Calculated properties

Q: What does r²SCAN+rVV10 give for a β-Ga2O3(010) slab in vacuum (10 cation layers, bulk space group C2/m) (Miller indices referred to a 12.2 × 3.0 × 5.8 Å cell, 2 H2O adsorbed per 69 Å² surface cell on each side) (remark: not checked against measurements; sensitive to the arrangement of H)?
A: The mean cation–O bond length for 2-coordinate O on the lower-vacuum-level side is 1.80 Å, the average Bader charge of O bonded to 2 cations at the surface with the lower vacuum level is -1.21 e, the mean cation–O bond length for 3-coordinate O on the lower-vacuum-level side is 1.94 Å, the average Bader charge of O bonded to 3 cations at the surface with the lower vacuum level is -1.27 e, the average bond length of OH bonded to 1 cation on the surface with the lower vacuum level is 1.82 Å and the average net Bader charge of OH with 1 cation neighbor at the lower-vacuum-level surface is -0.65 e.

Task: estimate the rev-vdW-DF2 result for CH3(ads) on CO-precovered Mo(321) with a CO areal density of 9.0 × 10^14 cm⁻² (lateral cell area: 1.11 nm²) (remark: the layer has a lower arrangement that the search missed; the search may have missed a lower arrangement of the layer).
Answer: adsorbate net charge from Bader charge analysis -0.40 e, work function shift upon adsorption -0.22 eV and upper end of the adsorbate's harmonic vibrational spectrum 2902 cm^-1

Task: estimate the DD-RSH-CAM result for Re_Al in InAl3P4 (space group P-43m) (ordered alloy).
Answer: d_min(Re–P), q = -1 2.32 Å and rhenium displacement from the lattice site in the -1 charge state 0.04 Å

Task: estimate the RPBE + harmonic transition-state theory on rescaled rev-vdW-DF2 geometries and vibrations result for inward diffusion of N at the Si-terminated C49-TiSi2(021) surface (axes a < c < b, the most weakly bound atom of an adsorbed layer of 4.9 N atoms/nm² (4 per cell), with the others left on the surface, from its most stable site on the surface to that up to 2.37 Å deep) (remark: not checked against measurements; the real surface would probably be partly covered by its own adatoms).
Answer: lg(k/s⁻¹) at 200 °C -2.0, lg(k/s⁻¹) at 300 °C 0.6 and lg(k/s⁻¹) at 400 °C 2.4